HSE06 gives a Pb$_\text{Zn}$ center in ZnSe (spin state with total moment 1 μB for defect charge +1 and 0 μB for defect charge 0) (remark: such barriers missed their lab check, and real ones can be far lower) an electron capture barrier from Marcus theory (initial charge state +1) of 1.15 eV, a classical thermal barrier for hole capture from the 1D configuration-coordinate model, starting charge state 0 of 0.41 eV and a Marcus-theory energy barrier to hole capture, initial charge 0 of 0.29 eV.